Computed values

The removal of one surface atom as Ru(g) on initially bare RuAl(110), after adsorbing 12.0 O per nm² (1.00 nm² cell) was studied in RPBE//r2SCAN+rVV10 (remark: not checked against measurements; a rebuilt layer, which a real surface needn't reach; an upper bound; r2SCAN+rVV10's magnetism here may be an artefact; this coverage is unstable against its neighbours, or a lower structure was missed), where its E_rem, lowest value among the sites found, any ligands sourced from the surface equals 6.37 eV. Within HSE06-D3//r2SCAN+rVV10, N2H4 on clean β-Ga2O3(010) (associative (non-dissociative) adsorption at 0.73 nm⁻²) (remark: the surface is metastable, as it has a lower form) is found to have an electronic adsorption energy ΔE_ads, exothermic negative of -3.14 eV. F migration by the interstitial mechanism in TiSi (Pnma) (in the fastest direction, along [010], under 1 bar of F2, as if the solution stayed dilute and no compound formed) was studied in RPBE + harmonic transition-state theory on rescaled r2SCAN geometries and vibrations (remark: not checked against measurements), where its log10 P (permeability in atoms/m/s, T = 100 °C) equals 8.6, its log10 P (permeability in atoms/m/s, T = 400 °C) equals 12.7 and its log10 P (permeability in atoms/m/s, T = 800 °C) equals 14.6. Within DLPNO-CCSD(T)/CBS//B3LYP-D4 plus ωB97M-V/SMD solvation with no outer waters, the formation of [Cu(C3H4N2)(H2O)2]⁺ from [Cu(H2O)4]⁺ and C3H4N2 in water with loss of 2 H2O (ligand, in any protonation state: imidazole) (remark: the same calculation in ωB97M-V/SMD missed its lab check; the method's mean absolute error on like measurements is 9.5 log units) is found to have a log₁₀ K_bind (25 °C) of 10.2. Within r2SCAN, an O atom (bonded to 1 In and 3 Zn; 3.47 Å from the defect) at interstitial H (charge -1; as a hydroxyl; nearest metals Zn at 2.3 Å, Zn at 2.3 Å, Zn at 2.6 Å, Zn at 2.7 Å and Zn at 2.9 Å) in amorphous In-Zn-O with In:Zn = 1:5 (remark: such values missed their lab check; a learned potential made the glass; it may ionize in a larger cell; metals trap two of the electrons, and in HSE06 such forms are almost never as stable as charge +1) is found to have a NQCC C_Q for ¹⁷O of 3.09 MHz and a quadrupolar asymmetry of 0.77. Within r2SCAN+rVV10, an O atom (bonded to C, and to Hf of the surface) of intact adsorbed hexafluoroacetylacetone (enol) on hydroxylated (-111) surface of monoclinic HfO2 with 2.3 terminal and 2.3 bridging OH groups per nm² (adsorbed at a surface density of 0.76 × 10¹⁴ per cm²) (remark: at best metastable, as a reacted form is lower; a bond of the surface opens) is found to have an O–C bond length of 1.30 Å, an adsorbate–surface O–Hf bond length of 2.11 Å and a height along the surface normal, measured from the adsorbate-free slab's topmost heavy atom of 0.1 Å. Within RPBE//r2SCAN+rVV10, H2 adsorbed on a full inhibitor layer of bis(dimethylamino)dimethylsilane (bound by SiMe2(NMe2)2 → SiC4H12N* + C2H6N*; 1.3 per nm²) on bare W(110) slab (A = 1.48 nm² per cell) (remark: r2SCAN+rVV10 missed its lab check on layers' densities and losses) is found to have an adsorption energy of the intact molecule, negative when bound of 0.02 eV. polar orthorhombic (Pca21) ZrO2 with La on 3.12% of the cation sites and Cl on 1.56% of the anion sites (stress-free, one quasi-random Zr31LaO63Cl cell, single domain, axis 1 the long one and 3 along the polarization as counted from fluorite) was studied in HSE06 (remark: not checked against measurements), where its d33 equals -1.8 pm/V, its d31 equals -5.6 pm/V, its d32 equals -2.5 pm/V, its d15 equals -5.2 pm/V, its d24 equals 6.6 pm/V and its d33,f of a substrate-clamped film along the c axis equals -3.94 pm/V. Within RPBE//rev-vdW-DF2, the PF(a) → F(a) + P(a) dissociation step on the Co/Si-terminated CoSi(100) facet (remark: not checked against measurements) is found to have a reaction energy at infinite separation of the adsorbed species of -0.99 eV. Within harmonic transition-state theory on rev-vdW-DF2, the reaction TiF4* → TiF3* + F* on N/Ti-terminated TiN(100) (remark: this method missed its lab check on barriers) is found to have a log10(k1/s⁻¹), forward step, T = 200 °C of -7.6, a log10(k1/s⁻¹), forward step, T = 300 °C of -3.9, a log10(k1/s⁻¹), forward step, T = 400 °C of -1.3, a common logarithm of the rate constant of the back reaction in s⁻¹ per site, at 300 °C and unit coverages of 5.8 and a log10 of the reaction probability per gas-surface collision at 300 °C of 0.0. The band of the Si-H stretch of SiH2 bonded to two O (2 modes per cell) at the reacting site after the step O-SiH3* + H2O → O-SiH2(OH)* + H2 (earlier: SiH3(NiPr2) binds at O-H and loses NiPr2 as HNiPr2) on α-cristobalite SiO2(101) with 4.9 single silanols per nm² (1.6 nm² cell) was studied in PBEsol (remark: not checked against measurements; the product may have lower forms), where its IR intensity per cell with the field normal to the surface equals 36 km/mol. Within HSE06+rVV10 on r2SCAN+rVV10 geometries, single Sr atom on freestanding pristine monolayer InSe (remark: the same calculation in r2SCAN+rVV10 missed its lab check; may not be converged) is found to have a penetration transition-state energy vs. free atom of -0.51 eV. tetragonal (P42/nmc) HfO2 with La on 6.25% of the cation sites and Nb on 6.25% of the cation sites (stress-free, one quasi-random Hf28La2Nb2O64 cell) was studied in HSE06 on r2SCAN+rVV10 geometries (remark: the same calculation in r2SCAN+rVV10 missed its lab check; the tetragonal cell is distorted, and is tetragonal only on average), where its total energy relative to the ferroelectric orthorhombic phase (Pca21) equals 32.1 meV per formula unit. Within r2SCAN, the F–vacancy complex in Rh (Fm-3m) (equilibrium vacancies, 1 bar HF + 1 bar H2, compound formation excluded) (remark: not checked against measurements) is found to have a base-10 logarithm of the solid solubility of fluorine at 100 °C in atoms per matrix atom of -52.2, a base-10 logarithm of the solid solubility of fluorine at 400 °C in atoms per matrix atom of -30.0 and a base-10 logarithm of the solid solubility of fluorine at 800 °C in atoms per matrix atom of -19.7. wz-Al0.67Sc0.33N:Ca,Hf with 2.08% Ca and 2.08% Hf as percentages of all cation sites (cell and ions relaxed to zero stress, single Al30Sc16HfCaN48 SQS cell) was studied in r2SCAN+rVV10, where its mean basal-plane Born effective charge of Hf (⊥ c) equals 3.64 e, its average cc component of the Born effective charge tensor of Hf equals 4.46 e, its mean basal-plane Born effective charge of N (⊥ c) equals -2.77 e and its average cc component of the Born effective charge tensor of N equals -2.95 e. a Rh adatom on Cu(100) was studied in transition-state theory on r2SCAN+rVV10 (remark: this method missed its lab check on barriers), where its site-to-site jump frequency per path along the easiest direction at 25 °C equals 0.0033 s⁻¹, its site-to-site jump frequency per path along the easiest direction at 100 °C equals 3.5 s⁻¹, its site-to-site jump frequency per path along the easiest direction at 250 °C equals 10000 s⁻¹ and its site-to-site jump frequency per path along the easiest direction at 400 °C equals 840000 s⁻¹. CaP2Rh2 (I4/mmm) (r2SCAN-optimized geometry) was studied in HSE06 + Boltzmann transport with a constant mean free path (remark: the same calculation in r2SCAN missed its lab check; so anisotropic that a polycrystal's value can lie far from the mean), where its ordinary Hall effect (OHE) coefficient in a weak a-axis magnetic field at 295 K (negative for electrons) equals 0.384 ×10⁻¹⁰ m³/C, its ordinary weak-field Hall coefficient at 295 K with the field along the c axis (negative for electron-like carriers) equals 1.95 ×10⁻¹⁰ m³/C and its direction-averaged initial slope dρ_H/dB of the ordinary Hall resistivity at 295 K (negative if electron-like) equals 0.905 ×10⁻¹⁰ m³/C. Within HISS, Zn on La's site in hexagonal La2O3 (P-3m1) (net spin 2 μB at charge +1 and 1 μB at charge 0) (remark: the same atoms are lower as another defect) is found to have a mass-weighted atomic displacement between the relaxed +1 and 0 charge states of 3.67 amu^½ Å and a maximum atomic displacement between charge states +1 and 0 of 0.21 Å. Within ωB97X-D3(BJ), the reactant complex of the gas-phase reaction Al(CH3)3 + Si(NH2)4 → Al(CH3)2(NH2) + Si(CH3)(NH2)3 (singlet; second reactant: a molecular model of an amino group; surface modeled: silicon nitride) is found to have a relative entropy at 298 K and 1 bar (vs. separated reactants) of -167.9 J/(mol K) and a Hirshfeld partial charge summed over the first reactant's atoms of -0.29 e. an O vacancy near the interface of amorphous HfO2 on amorphous InGaZnO4 (2.0 Å into the amorphous InGaZnO4 from interface 2, total charge +1, reaction: H in the O vacancy → the vacancy + H on a nearby anion) was studied in HSE06 + transition-state theory with a kT/h prefactor (remark: one path at one site in one model; the reactants have a lower arrangement; not checked against measurements), where its common logarithm of the forward rate coefficient in s⁻¹, with zero-point correction, at 125 °C equals -1.0 and its common logarithm of the forward rate coefficient in s⁻¹, with zero-point correction, at 400 °C equals 4.9. Within HSE06, HfTe3 (P21/m) (r2SCAN-relaxed structure, b < a < c) (remark: without dispersion, so weakly bound layers or chains may lie too far apart) is found to have a ρ×λ figure of merit (constant mean free path, from the isotropic average of the conductivity tensor) of 38.9 ×10⁻¹⁶ Ω m². Within RPBE//rev-vdW-DF2, V6Si5 (Ibam) (remark: not checked against measurements) is found to have a Gibbs free energy of formation at 200 °C (harmonic approximation) of -0.503 eV atom⁻¹, a Gibbs free energy of formation at 300 °C (harmonic approximation) of -0.498 eV atom⁻¹ and a Gibbs free energy of formation at 400 °C (harmonic approximation) of -0.493 eV atom⁻¹. A Zn atom (bonded to 4 O; to 5 O without the defect; 2.07 Å from the defect) at an O vacancy (charge 0; the missing O was bonded to 1 In, 1 Ga and 2 Zn; nearest metals Zn at 2.1 Å, Ga at 2.2 Å, In at 2.3 Å, Zn at 2.4 Å and Zn at 3.0 Å) in amorphous InGaZnO4 of low density (4.75 g/cm³) was studied in r2SCAN (remark: such values missed their lab check; a learned potential made the glass), where its zinc-67 quadrupolar coupling C_Q equals -19.1 MHz and its quadrupolar asymmetry equals 0.68. dissociative ionization of gaseous Mo(O)HCl by electron impact to give rearranged MoHCl⁺, neutral O and 2 outgoing electrons was studied in B2GP-PLYP-D3(BJ)//ωB97X-D3(BJ) (remark: not checked against measurements), where its thermodynamic threshold energy at 0 K equals 14.96 eV.